{"formula": "low-density amorphous structure of InGaZnO4 at 4.75 grams per cubic centimetre", "case": "Ga atom (bonded to 4 O; 3.79 Å from the defect) at interstitial H (charge -1; as a hydroxyl; nearest metals Zn at 2.4 Å, Zn at 2.4 Å, Zn at 2.5 Å, Zn at 2.5 Å and Ga at 2.6 Å)", "xc": "r2SCAN", "remark": "not checked against measurements; a learned potential made the glass; it may ionize in a larger cell; metals trap two of the electrons, and in HSE06 such forms are almost never as stable as charge +1; without the cell's charged background, about 0.2 eV higher per unit of positive charge; with the core hole its sign may differ", "initial-state gallium 1s core-electron binding energy minus its mean value in the film without defects [eV]": 0.05, "initial-state Ga 1s core-level shift (CLS) from the same atom's binding energy in the pristine structure [eV]": -0.01}